compound & space group & theory & remark & result \\
\hline
VPbTl$_{2}$O$_{4}$ & Pnma & r2SCAN+U & the magnetic order is undecided & site magnetic moment (max.) 0.74 μB; volume magnetization μ$_{0M}$ 0.07 T; energy of the lowest non-ferromagnetic order relative to the ferromagnetic state 0.0 meV per magnetic atom \\
ordered Na$_{0.5}$Li$_{0.5}$Ca$_{2}$SbO & P4/mmm & HSE & - & calculated band-gap energy 1.2 eV \\
LiAl2AsS2 & I-4m2 & DD-RSH-CAM with spin-orbit coupling & - & calculated DD-RSH-CAM E$_{g}$(min. direct) − E$_{g}$(fundamental) 0.00 eV \\
Ca2Cu & Pnma & r2SCAN+rVV10 & - & G 12 GPa; Young's modulus 32 GPa \\